DFT results

DFT (r2SCAN) predicts that a neutral vacancy on the barium sublattice ($\mathrm{V_{Ba}}$) in Ba-Au-In-Al compound Ba$_2$AuIn$_3$Al$_4$ (space group P-4m2) (30-atom cell, from the pure elements) has an E$_f$ of 3.46 eV.
DFT (PBEsol) predicts that neutral tellurium on the selenium site ($\mathrm{Te_{Se}}$) (site 1 of 2) in ordered ZnSe$_{0.75}$Te$_{0.25}$ (space group Amm2) (32-atom cell, from the pure elements) has an E$_f$ of 0.60 eV.